{"formula": "regular Ge-O bond near the HfO2/Ge(001) interface", "case": "0.0 Å into the Ge from interface 1, the upper (001) face of Ge against HfO2, total charge 0, reaction: Ge-O + H2 → Ge-H + H-O", "xc": "HSE06", "remark": "one path at one site in one model; the bonds that change differ from those named; an end point may not be fully relaxed; the path dips below its start; the path dips below its end; not checked against measurements", "reaction energy [eV]": 0.02}